First-principles data

[HSE06 hybrid DFT] TiPd5P in P4/mmm: formation energy = -0.7 eV per atom
[r2SCAN+rVV10] β-magnesium silver antimonide in P4/nmm, no. 129 (remark: doubtful: it includes the strain energy of another functional's geometry): formation energy = -0.2 eV per atom
[r2SCAN meta-GGA] YIrInGa4 in P4/mmm, no. 123: formation energy = -0.6 eV per atom
[HSE06 hybrid DFT] Ga6N3PAs2 in P31m: formation energy = -0.1 eV per atom